Compound & Space group & System & Method & Remark & Change in the work function from the clean surface's [eV] \\
\hline
Al (aluminum) & Fm-3m, No. 225 & foreign In atom on the (111) crystal face, unreconstructed, with the B step (close-packed, with a triangular microfacet), on the vicinal (332) surface with terraces 13.1 Å wide, one In per 8.5 Å of step, with In in place of a top-layer Al atom in the terrace's middle & DFT (PBEsol) & converged only to about 0.04 eV & -0.03 \\